GGA-PBEsol gives wurtzite AlN with Mg on 8.33% of the cation sites and Ti on 8.33% of the cation sites ((0001) film at -2% biaxial strain, one quasi-random Al40Mg4Ti4N48 cell, lowest unconstrained path found for polarization reversal in 48 formula units) (remark: not checked against measurements) a switching barrier of 86.3 meV per formula unit.

r²SCAN gives barium-doped Hf0.5Zr0.5O2 in the polar Pca2_1 phase, Ba on 3.12% of cation sites with compensating V_O on 1.56% of O sites (biaxially strained (-3%) (001) film, single Zr16Hf15BaO63 SQS, coherent polarization reversal, O-crossing path through Pbcm (cation planes traversed)) (remark: not checked against measurements) a switching barrier of 113.1 meV per formula unit, an energy of the reversed state relative to the start, with the dopants left in place of 0.6 meV per formula unit and a spontaneous polarization (half the charge switched along c) of 62.3 μC/cm².

r²SCAN predicts that Pca2₁ ZrO2 with Y on 6.25% and Nb on 6.25% of the cation sites ((001)-oriented film at +2% epitaxial strain, biaxial, one Zr28Y2Nb2O64 special quasirandom structure, uniform switching in which polar layers become spacers and vice versa) (remark: not checked against measurements) has a switching barrier of 6.5 meV per formula unit, an energy of the reversed state relative to the start, with the dopants left in place of -1.5 meV per formula unit and a spontaneous polarization (half the charge switched along c) of 40.5 μC/cm².

GGA-PBEsol gives Pca2₁ Hf0.5Zr0.5O2 with Mg on 6.25% and Nb on 12.5% of the cation sites (stress-free, single Hf13Zr13Nb4Mg2O64 special quasirandom structure, lowest-barrier path found without constraints for polarization reversal in 32 formula units) (remark: not checked against measurements) a switching barrier of 37.6 meV per formula unit.

LDA gives scandium-doped HfO2 in the polar Pca2_1 phase, Sc on 6.25% of cation sites with compensating V_O on 1.56% of O sites (biaxially strained (+3%) (001) film, single Hf30Sc2O63 SQS, coherent polarization reversal, O-crossing path through Pbcm (cation planes traversed)) (remark: not checked against measurements) a switching barrier of 154.5 meV per formula unit, an energy of the reversed state relative to the start, with the dopants left in place of 2.2 meV per formula unit and a spontaneous polarization (half the charge switched along c) of 69.4 μC/cm².

r²SCAN+rVV10 gives ferroelectric Pca21-phase ZrO2 with uncompensated V_O (1.56% of O sites) (film normal (001), -2% biaxial strain, Zr32O63 supercell, collective polarization reversal through Pbcm (No. 57), oxygen crossing the cation planes) (remark: not checked against measurements) a switching barrier of 107.0 meV per formula unit, an energy of the reversed state relative to the start, with the dopants left in place of 0.1 meV per formula unit and a spontaneous polarization (half the charge switched along c) of 63.9 μC/cm².

LDA predicts that wurtzite GaN with Ca on 16.7% of the cation sites and Hf on 16.7% of the cation sites ((0001) film at 0% biaxial strain, one quasi-random Ga32Ca8Hf8N48 cell, uniform polarization reversal through the layered hexagonal structure) (remark: not checked against measurements) has a switching barrier of 319.6 meV per formula unit, an energy of the reversed state relative to the start, with the dopants left in place of -3.0 meV per formula unit and a spontaneous polarization (half the charge switched along c) of 116.4 μC/cm².

GGA-PBEsol gives (Ca, Si)-codoped w-Al0.67Sc0.33N with Ca on 2.08% and Si on 2.08% of cation sites (cell relaxed to zero stress, single Al30Sc16SiCaN48 SQS, all units switched together via the layered hexagonal phase) (remark: not checked against measurements) a switching barrier of 63.9 meV per formula unit, an energy of the reversed state relative to the start, with the dopants left in place of 9.5 meV per formula unit and a spontaneous polarization (half the charge switched along c) of 108.6 μC/cm².

HSE06 on r²SCAN+rVV10 geometries predicts that magnesium-doped HfO2 in the polar Pca2_1 phase, Mg on 6.25% of cation sites with compensating V_O on 3.12% of O sites (biaxially strained (-2%) (111) film, single Hf30Mg2O62 SQS, coherent polarization reversal, O-crossing path through Pbcm (cation planes traversed)) (remark: not checked against measurements) has a switching barrier of 174.4 meV per formula unit.

LDA predicts that lanthanum-doped ZrO2 in the polar Pca2_1 phase, La on 6.25% of cation sites with compensating V_O on 1.56% of O sites ((001) thin film, +3% epitaxial strain, one Zr30La2O63 SQS supercell, lowest unconstrained path found for ferroelectric switching of 32 f.u.) (remark: not checked against measurements) has a switching barrier of 32.9 meV per formula unit.

r²SCAN+rVV10 gives wurtzite ZnO with Co on 16.7% of the cation sites (stress-free, one quasi-random Zn40Co8O48 cell, lowest unconstrained path found for polarization reversal in 48 formula units) (remark: not checked against measurements; a structure has almost no gap, so the k-mesh may be too coarse) a switching barrier of 67.3 meV per formula unit.

r²SCAN+rVV10 predicts that polar orthorhombic (Pca21) Hf0.5Zr0.5O2 with Y on 6.25% of the cation sites and H on 3.12% of the anion sites (stress-free, single Hf15Zr15Y2O62H2 special quasirandom structure, lowest-barrier path found without constraints for polarization reversal in 32 formula units) (remark: not checked against measurements) has a switching barrier of 46.2 meV per formula unit.